Computed values

We ran DFT-PBEsol on a (001) film of In (about 12 Å thick, with Ag for the outermost In) and found that its E_vac − E_F is 4.16 eV.

We ran DFT-PBE on the (11-20) surface of RhCo (space group P-6m2) (6.6 Å film) and found that its E_vac − E_F is 4.42 eV.

We ran DFT (r2SCAN) on a film, in (001) orientation, of MnSe2 (around 9 Å in thickness) (remark: not the ground state) and found that its E_vac − E_F is 4.79 eV.

When the (11-20) surface of GaAl3As4 (space group P-3m1) (7.5 Å film) is calculated with DFT-PBEsol, the E_vac − E_F is 5.39 eV.

When ordered Mg0.75Cd0.25(111) (space group Pm-3m) (10.0 Å thick) is calculated with DFT (LDA), the E_vac − E_F is 4.08 eV.

When neutral Se on the Sb site in a sheet of Sb2Se3 (supercell of 35 atoms) is calculated with revPBE+D3(BJ), the E_vac − E_F is 4.45 eV.

We ran optB86b-vdW on TaW2(001) (space group Fmmm) (6.8 Å thick) and found that its E_vac − E_F is 5.06 eV.

We ran DFT (r2SCAN) on SrCu2Sb2(100) (space group P4/nmm) (9.0 Å thick) and found that its E_vac − E_F is 4.08 eV.